DFT results

Task: estimate the HSE result for Os on Si's site in alpha-quartz SiO2 [P3221] (charge +1, spin 1/2, about C2 symmetry, nucleus: Si with 4 O at 1.59 to 1.67 Å, 3.18 Å from the atom with the most spin, mean of 2 alike) (remark: the isotropic part lacks core polarization).
Answer: ²⁹Si isotropic hyperfine coupling constant -0.46 MHz and axial component b of the ²⁹Si hyperfine tensor (A∥ = a + 2b) -0.61 MHz

Task: estimate the HSE result for Tc at the Ga position in IGZO (InGaZnO4) [P2/m, monoclinic] (with its cations ordered, net spin 1 μB at charge +3 and 2 μB at charge +2) (remark: such energies were too low in their lab check).
Answer: vertical transition energy for radiative electron capture, initial charge state +3 1.67 eV and E_opt (vertical), hole photoionization to the valence band from charge +3 1.35 eV

Task: estimate the r2SCAN on HSE06 geometries result for a hafnium–oxygen divacancy in monoclinic hafnium oxide (charge -1, spin 1/2, on the O site with 3 Hf at a mean 2.08 Å, about C1 symmetry, nucleus: Hf with 7 O at 2.05 to 2.23 Å, 2.19 Å from the atom with the most spin) (remark: this charge is never the stable one).
Answer: site spin magnetisation (Voronoi-cell integration) -0.012 electrons